First-principles data

CH3OH(ad) → CH2OH(ad) + H(ad) on Cp/Mo(110) (Cp precoverage 2.3 × 10¹⁴ cm⁻²), surface cell area 1.75 nm² by r2SCAN+rVV10//rev-vdW-DF2 (remark: the same calculation in rev-vdW-DF2 missed its lab check on clean surfaces' barriers) → activation barrier from the adsorbed reactant 0.76 eV, reverse activation barrier from the separately adsorbed products 1.41 eV
loss of one H atom from adsorbed CH3C(CH)CHC(CH2)CH2 to the Ru(10-15) surface, leaving CH3C(C)CHC(CH2)CH2* and H* by r2SCAN+rVV10//rev-vdW-DF2 (remark: the same calculation in rev-vdW-DF2 missed its lab check) → activation barrier from the adsorbed reactant 0.16 eV
loss of one F atom from adsorbed CFC(O)O to the Rh(211) surface, leaving CC(O)O* and F* by rev-vdW-DF2 (remark: this method missed its lab check) → activation barrier from the adsorbed reactant 0.58 eV
surface reaction Mo((CH3)3CNH2)(NH2)(ads) → Mo(NH2)(ads) + (CH3)3CNH2(ads) on Mo/N-terminated β-Mo2N(001) by r2SCAN+rVV10//rev-vdW-DF2 (remark: the same calculation in rev-vdW-DF2 missed its lab check; an earlier saddle may be higher) → activation barrier from the adsorbed reactant 0.85 eV
the reaction CCCC* → CCC* + C* on Ni-terminated δ-Ni2Si(100) (axes b < a < c) by r2SCAN+rVV10//rev-vdW-DF2 (remark: the same calculation in rev-vdW-DF2 missed its lab check) → activation barrier from the adsorbed reactant 2.01 eV
surface reaction CHCHCCCHC_ads → CHCHC_ads + CCHC_ads over Ir(211) by optB88-vdW//rev-vdW-DF2 (remark: the same calculation in rev-vdW-DF2 missed its lab check) → activation barrier from the adsorbed reactant 1.34 eV
dissociation of adsorbed SiCl2N(CH3)2 into adsorbed N(CH3)2 and SiCl2 on the Si-terminated (112) surface of tetragonal MoSi2 by RPBE//rev-vdW-DF2 → activation barrier from the adsorbed reactant 0.24 eV
*CH3C(CH2)CH3 → *CH3C(CH)CH3 + *H on the Al/Co-terminated CoAl(110) facet by r2SCAN+rVV10//rev-vdW-DF2 (remark: the same calculation in rev-vdW-DF2 missed its lab check; the slab's lower magnetic state isn't used) → activation barrier from the adsorbed reactant 0.34 eV, energy of the transition state relative to the gas-phase reactant -1.13 eV